We ran DFT-LDA on barium iron niobate (P4/mmm) ((110) biaxial strain, ε = -3%) (remark: not the ground state) and found that its magnetic moment is 0.32 μB/atom. When InAl2BN4 (Pm) is calculated with PBE0, the theoretical Eg^dir is 3.904 eV.